Calculated properties

formula, space group, system, method, remark, "on-site magnetic moment of the Co point defect, component along the net moment of the supercell [Bohr magnetons]"
ruthenium, P6₃/mmc, cobalt substitutional, DFT (PBEsol), it's magnetic in only some functionals, 0.00
niobium disilicide, P6₂22, cobalt substitutional on silicon, DFT (PBEsol), -, 0.78
rhodium silicide, Pnma, cobalt substitutional on rhodium, DFT (PBEsol), it's magnetic in only some functionals, 0.00
Al₃Ni₂, P3̄m1, "cobalt substitutional on aluminum, Al sublattice, 2d sites", RPBE, -, 1.60
copper, Fm3̄m, cobalt substitutional, DFT (PBEsol), -, 1.19
Al3Sc, Pm-3m, off-center Co on Sc's site, DFT (PBEsol), it's magnetic in only some functionals, 0.00
AlCu, C2/m, "cobalt substitutional on aluminum, the 4i Al position whose shortest interatomic distance is 2.50 Å, to Cu, lattice parameter β = 125°", DFT (PBEsol), -, 1.30
platinum silicide, Pnma, cobalt substitutional on silicon, RPBE, "the crystal distorts easily, so it may depend on the cell", 1.52
Ni2Si, Pnma, Co on Si's site, DFT (PBEsol), -, 1.62
AlMo₃, Pm3̄n, cobalt substitutional on aluminum, DFT (PBEsol), -, 0.97
titanium trialuminide, I4/mmm, "cobalt substitutional on aluminum, Al sublattice 4d, Strukturbericht D0_22", RPBE, it's magnetic in only some functionals, 1.07